Computed values

* NiZn15Si16P32 (space group P2, monoclinic): HSE06 theoretical band gap 1.47 eV
* Sr4GeSi3O8(OH)8 (space group P2, monoclinic): DD-r2SCANH with spin-orbit coupling theoretical band gap 8.60 eV
* K3Bi3SnS8 (space group R-3m, rhombohedral): G0W0 with spin-orbit coupling theoretical band gap 2.15 eV
* Ba3Sr3Bi2N2 (space group P6_3/mmc, hexagonal): r2SCAN+rVV10 theoretical band gap 0.98 eV
* RbAc2GaSe5 (space group I4/mcm): HSE06 theoretical band gap 1.69 eV
* GeMo2Te4Cl2 (space group P-3m1, trigonal): rev-vdW-DF2 theoretical band gap 0.77 eV
* Tl4Ta3WO12 (space group R-3m): r2SCAN+rVV10 theoretical band gap 0.00 eV
* BaAu2GeSe4 (space group I222, orthorhombic): an optimally tuned hybrid with spin-orbit coupling theoretical band gap 1.32 eV
* InRe3N6 (space group P6_3/mcm, hexagonal): r²SCAN theoretical band gap 0.06 eV
* Li2C2 (space group Immm): r²SCAN theoretical band gap 3.76 eV
* MoSn15Ge16Si31As (space group P1, triclinic): HSE06 theoretical band gap 0.59 eV
* Ca3Al2Ge3O12 garnet: HSE06 theoretical band gap 5.68 eV [experiment: optical gap 6.0 eV (garnet, approximate, absorption edge near 210 nm, diffuse reflectance)]
* Rb2Zn2ThSeS4 (space group Cmcm, orthorhombic): HSE06 theoretical band gap 2.06 eV
* K3NaCu4Se4 (space group Pmm2, orthorhombic): HSE06 theoretical band gap 2.47 eV
* HfZr3Sn4O12 (space group P1, triclinic): G0W0 with spin-orbit coupling theoretical band gap 3.33 eV
* CsAg2CdAlS4 (space group P2/c, monoclinic): r2SCAN+rVV10 theoretical band gap 2.57 eV